Calculated properties

formula	symmetry	case	theory	remark	result
Mg2Mo3O8	P6_3mc, no. 186	Te_{Mg} (4-fold site), 1-in-4 replacement	r2SCAN meta-GGA	doubtful: this method may have relaxed the cell to another structure than the given one	unit-cell edge length a 5.846 angstrom; c 10.14 angstrom; mean dopant-site bond length (CN = 4) 1.983 angstrom; ΔV_atom/V_atom 1.327 %
CaPdZn2Ge	C2, no. 5	Al_{Zn} (5-fold site), 1-in-10 replacement	r2SCAN meta-GGA	-	unit-cell edge length a 5.934 angstrom; b 10.57 angstrom; c 4.162 angstrom; mean dopant-site bond length (CN = 5) 2.508 angstrom; ΔV_atom/V_atom -0.004 %
BaCuO4	P-1, no. 2	-	r2SCAN meta-GGA	-	unit-cell edge length a 4.740 angstrom; b 6.074 angstrom; c 6.122 angstrom; density ρ 5.127 g/cc; average distance from each atom to its closest neighbor 1.763 angstrom; shortest interatomic distance d_min 1.296 angstrom
SnO2	P1, no. 1	N_{O} (site 6 of 8), 6.25% N doping	GGA-PBEsol	-	unit-cell edge length a 5.741 angstrom; b 8.449 angstrom; c 8.222 angstrom; mean dopant-site bond length (CN = 2) 2.079 angstrom; ΔV_atom/V_atom 0.400 %
FeAuSb4	P2_1/c, no. 14	-	GGA-PBEsol	-	unit-cell edge length a 6.393 angstrom; b 6.405 angstrom; c 6.449 angstrom; density ρ 9.318 g/cc; average distance from each atom to its closest neighbor 2.531 angstrom; cell angle beta (conventional cell) 92.94 deg
TiNi2Al5	I4/mmm	-	r2SCAN meta-GGA	-	unit-cell edge length a 3.915 angstrom; c 14.26 angstrom; density ρ 4.559 g/cc; average distance from each atom to its closest neighbor 2.496 angstrom; Ni–neighbour distance averaged over the 12 closest atoms 2.578 angstrom
Mg3FeAl9Si5	P31m, no. 157	Bi_{Si} (site 2 of 2), 1-in-15 replacement	r2SCAN meta-GGA	-	unit-cell edge length a 6.633 angstrom; c 7.893 angstrom; mean dopant-site bond length (CN = 9) 2.936 angstrom; ΔV_atom/V_atom 2.071 %
orthorhombic BaGe2	-	La_{Ba} (9-fold site), 1-in-16 replacement	r2SCAN meta-GGA	-	unit-cell edge length a 9.081 angstrom; b 6.816 angstrom; c 11.65 angstrom; mean dopant-site bond length (CN = 9) 3.374 angstrom; ΔV_atom/V_atom -1.868 %